a (11-21) grain boundary in Ru with C in hole 1 | PET-MAD (a learned potential) | GB segregation energy E_seg per defect -0.276 eV | grain boundary excess volume 0.305 Å
oxygen on a monolayer of Li on Mo(110) | PET-MAD (a learned potential) | E_ads(O) at 1/4 ML -5.92 eV | adsorption energy E_ads of the O added between 1/4 and 1/2 ML -5.59 eV | E_ads(O) from 1/2 to 1 ML -4.56 eV | ν⊥(O) at 1/4 ML 357 cm^-1
Σ = 7 (123) boundary in Cu with O inserted into interstice 1 | r2SCAN (on a learned potential's structure) | GB resistance-area product (RA) 0.8002 fΩ m²
Σ17(410) CSL boundary of Mo | PET-MAD (a learned potential) | GB energy 1.85 J/m2 | grain boundary excess volume 0.190 Å